With r²SCAN, we obtain for magnesium at the lithium position in LiIrF6 in R-3, #148 (substitution level 1/4) a total spin magnetic moment of the cell of 7 μ_B and a largest single-site spin moment (m_max) of 1.038 μ_B.